{"formula": "Zn2GaAl4", "sg": "R-3m", "xc": "r²SCAN", "mean Bader charge (Zn) [e]": -0.37, "mean Bader charge (Ga) [e]": -0.39, "mean Bader charge (Al) [e]": 0.28}
{"formula": "Sm4N2S3", "sg": "C2/m", "xc": "r²SCAN", "mean Bader charge (Sm) [e]": 1.92, "mean Bader charge (N) [e]": -1.75, "mean Bader charge (S) [e]": -1.39}
{"formula": "KTl2PbCl5", "sg": "Cmc21", "xc": "r2SCAN+rVV10", "mean Bader charge (K) [e]": 0.85, "mean Bader charge (Tl) [e]": 0.74, "mean Bader charge (Pb) [e]": 1.31, "mean Bader charge (Cl) [e]": -0.73}
{"formula": "Ta6W3Mo", "sg": "P21/m", "xc": "r²SCAN", "mean Bader charge (Ta) [e]": 0.48, "mean Bader charge (W) [e]": -0.77, "mean Bader charge (Mo) [e]": -0.58}
{"formula": "ScZrCoNi", "sg": "F-43m", "xc": "r²SCAN", "mean Bader charge (Sc) [e]": 1.50, "mean Bader charge (Zr) [e]": 1.34, "mean Bader charge (Co) [e]": -1.35, "mean Bader charge (Ni) [e]": -1.49}
{"formula": "Ca4RhGa", "sg": "C2/c", "xc": "r²SCAN", "mean Bader charge (Ca) [e]": 1.20, "mean Bader charge (Rh) [e]": -2.16, "mean Bader charge (Ga) [e]": -2.65}
{"formula": "Sr2NiPdN", "sg": "P4/mmm", "xc": "r²SCAN", "mean Bader charge (Sr) [e]": 1.36, "mean Bader charge (Ni) [e]": 0.06, "mean Bader charge (Pd) [e]": -1.32, "mean Bader charge (N) [e]": -1.47}
{"formula": "Mn4FeRh5", "sg": "P4/mmm", "xc": "r²SCAN", "mean Bader charge (Mn) [e]": 0.81, "mean Bader charge (Fe) [e]": 0.71, "mean Bader charge (Rh) [e]": -0.79}
{"formula": "Cs2RbCoF6", "sg": "Immm", "xc": "r2SCAN+U", "mean Bader charge (Cs) [e]": 0.93, "mean Bader charge (Rb) [e]": 0.90, "mean Bader charge (Co) [e]": 1.99, "mean Bader charge (F) [e]": -0.79}
{"formula": "Na4Al3Ge3O12Br", "sg": "P-43n", "xc": "r²SCAN", "mean Bader charge (Na) [e]": 0.89, "mean Bader charge (Al) [e]": 2.57, "mean Bader charge (Ge) [e]": 2.52, "mean Bader charge (O) [e]": -1.50, "mean Bader charge (Br) [e]": -0.86}
{"formula": "Ti5CrIr4", "sg": "P4/mmm", "xc": "r²SCAN", "mean Bader charge (Ti) [e]": 1.43, "mean Bader charge (Cr) [e]": -0.73, "mean Bader charge (Ir) [e]": -1.61}
{"formula": "ordered BaSe0.2S0.8", "sg": "Immm", "xc": "r2SCAN+rVV10", "mean Bader charge (Ba) [e]": 1.46, "mean Bader charge (Se) [e]": -1.43, "mean Bader charge (S) [e]": -1.47}
{"formula": "Gd2CuO4", "sg": "I4/mmm", "xc": "r²SCAN", "mean Bader charge (Gd) [e]": 2.13, "mean Bader charge (Cu) [e]": 0.99, "mean Bader charge (O) [e]": -1.31}
{"formula": "Mg2Pd2Si", "sg": "C2/c", "xc": "r²SCAN", "mean Bader charge (Mg) [e]": 1.59, "mean Bader charge (Pd) [e]": -1.53, "mean Bader charge (Si) [e]": -0.12}
{"formula": "C6H16F4N2Si", "sg": "P21", "xc": "r2SCAN+rVV10", "mean Bader charge (N) [e]": -1.21, "mean Bader charge (H) [e]": 0.06, "mean Bader charge (Si) [e]": 3.33, "mean Bader charge (C) [e]": 0.28, "mean Bader charge (F) [e]": -0.88}
{"formula": "BaCoN", "sg": "Pnma", "xc": "r²SCAN", "mean Bader charge (Ba) [e]": 1.32, "mean Bader charge (Co) [e]": 0.21, "mean Bader charge (N) [e]": -1.53}
{"formula": "SrPd4Ga6", "sg": "P-6m2", "xc": "r²SCAN", "mean Bader charge (Sr) [e]": 1.40, "mean Bader charge (Pd) [e]": -0.84, "mean Bader charge (Ga) [e]": 0.33}
{"formula": "Y4Pd2O", "sg": "P21/m", "xc": "r²SCAN", "mean Bader charge (Y) [e]": 1.56, "mean Bader charge (Pd) [e]": -2.37, "mean Bader charge (O) [e]": -1.49}
{"formula": "Ti4GaSiN2", "sg": "P-6m2", "xc": "r²SCAN", "mean Bader charge (Ti) [e]": 1.47, "mean Bader charge (Ga) [e]": -1.00, "mean Bader charge (Si) [e]": -1.14, "mean Bader charge (N) [e]": -1.88}
{"formula": "InGa2Al", "sg": "P4/mmm", "xc": "r²SCAN", "mean Bader charge (In) [e]": 0.13, "mean Bader charge (Ga) [e]": -0.35, "mean Bader charge (Al) [e]": 0.57}
{"formula": "Sc5NiTe2", "sg": "Pbam", "xc": "r²SCAN", "mean Bader charge (Sc) [e]": 1.28, "mean Bader charge (Ni) [e]": -2.71, "mean Bader charge (Te) [e]": -1.86}
{"formula": "Sr2CaMoO6", "sg": "Pmmn", "xc": "r²SCAN", "mean Bader charge (Sr) [e]": 1.65, "mean Bader charge (Ca) [e]": 1.56, "mean Bader charge (Mo) [e]": 2.90, "mean Bader charge (O) [e]": -1.29}
{"formula": "Y6ZnBi2", "sg": "P-62m", "xc": "r2SCAN+rVV10", "mean Bader charge (Y) [e]": 1.16, "mean Bader charge (Zn) [e]": -2.64, "mean Bader charge (Bi) [e]": -2.16}
{"formula": "BaNiRhP2", "sg": "I-4m2", "xc": "r²SCAN", "mean Bader charge (Ba) [e]": 1.32, "mean Bader charge (Ni) [e]": 0.17, "mean Bader charge (Rh) [e]": -0.25, "mean Bader charge (P) [e]": -0.62}
{"formula": "Ni2SiP", "sg": "Pbca", "xc": "r²SCAN", "mean Bader charge (Ni) [e]": -0.12, "mean Bader charge (Si) [e]": 0.55, "mean Bader charge (P) [e]": -0.32}
{"formula": "Y3Pd8Ag", "sg": "R3m", "xc": "r²SCAN", "mean Bader charge (Y) [e]": 1.75, "mean Bader charge (Pd) [e]": -0.63, "mean Bader charge (Ag) [e]": -0.21}
{"formula": "tetragonal LaFeAsO", "xc": "r²SCAN", "mean Bader charge (La) [e]": 2.01, "mean Bader charge (Fe) [e]": 0.52, "mean Bader charge (As) [e]": -1.18, "mean Bader charge (O) [e]": -1.35}
{"formula": "Mn3FePt12", "sg": "P4/mmm", "xc": "r²SCAN", "mean Bader charge (Mn) [e]": 1.12, "mean Bader charge (Fe) [e]": 1.06, "mean Bader charge (Pt) [e]": -0.37}
{"formula": "AgBiO2", "sg": "P63/mmc", "xc": "r²SCAN", "mean Bader charge (Ag) [e]": 0.49, "mean Bader charge (Bi) [e]": 1.95, "mean Bader charge (O) [e]": -1.22}
{"formula": "KAuI4", "sg": "P21/c", "xc": "r2SCAN+rVV10", "mean Bader charge (K) [e]": 0.84, "mean Bader charge (Au) [e]": 0.13, "mean Bader charge (I) [e]": -0.24}
{"formula": "PdPuOTe2", "sg": "P4/nmm", "xc": "r²SCAN", "mean Bader charge (Pd) [e]": -0.11, "mean Bader charge (Pu) [e]": 2.02, "mean Bader charge (O) [e]": -1.29, "mean Bader charge (Te) [e]": -0.31}
{"formula": "CaSc2Te4", "sg": "Cmcm", "xc": "r2SCAN+rVV10", "mean Bader charge (Ca) [e]": 1.48, "mean Bader charge (Sc) [e]": 1.70, "mean Bader charge (Te) [e]": -1.22}